{"compound": "quartz (silica)", "space_group": "P3_221", "system": "defect pair of S on the O site and B on the Si site (S_{O}–B_{Si}), charge +2, spin 1/2, about C1 symmetry, nucleus: S with 1 O at 1.58 Å and 1 Si at 2.36 Å, part of the defect and with the most spin", "method": "HSE06", "net unpaired spin inside the atomic Voronoi polyhedron [electrons]": 0.721, "s contribution to the site's PAW-sphere spin magnetisation [electrons]": 0.018, "local p-channel spin population (PAW-sphere projection) [electrons]": 0.461, "d-orbital spin population in the atom's PAW sphere [electrons]": 0.006}
{"compound": "thermal ALD of Al3Sc on Al/Sc-terminated Al3Sc(111) from ScCp2Cl, then AlCl3, then H2", "system": "doses: 10 Pa for 2 s then 100 Pa for 10 s then 100 Pa for 10 s, with 5 s purges", "method": "a mean-field microkinetic model on r²SCAN+rVV10//rev-vdW-DF2 (worse than guessing on published processes)", "remark": "this model missed its lab check; the model has no sink for the precursor's carbon, so any that stays limits growth; saturation is unsure, as dense layers rebuild the surface; no growth of Al3Sc, with solid C favoured; that may be false, as this functional puts deposition too far uphill", "net Al atom uptake per ALD cycle at 200 °C [atoms/nm²]": 0.00, "net Sc atom uptake per ALD cycle at 200 °C [atoms/nm²]": 0.00}